Calculations on Be on B's site next to C on N's site in h-BN [P63/mmc] (at the measured lattice, charge 0, spin 1, about C2v symmetry, nucleus: B with 3 N at 1.42 to 1.47 Å, 4.02 Å from the atom with the most spin, mean of 2 alike) with PBEsol on HSE06 geometries (remark: the ground state is unsure) yield an isotropic hyperfine parameter a for ¹¹B of 3.87 MHz, an axial part b of the boron-11 hyperfine tensor (where A∥ = a + 2b) of 1.09 MHz, an e²qQ/h for ¹¹B of 3.39 MHz and a ∫(ρ↑ − ρ↓) dV over the atom's Voronoi cell of 0.011 electrons.

With DD-PBE0 on HSE06 geometries, we obtain for B on Si's site next to Mg on Si's site in 4H-SiC [P63mc] (4H polytype, charge -1, spin 1, on the quasi-cubic site of Si and the quasi-cubic site of Si, about C1 symmetry, nucleus: B with 4 C at 1.67 to 1.78 Å, part of the defect, 1.67 Å from the atom with the most spin) (remark: the ground state is unsure) an isotropic hyperfine parameter a for ¹¹B of -9.53 MHz, an axial part b of the boron-11 hyperfine tensor (where A∥ = a + 2b) of 0.88 MHz and a ∫(ρ↑ − ρ↓) dV over the atom's Voronoi cell of 0.002 electrons.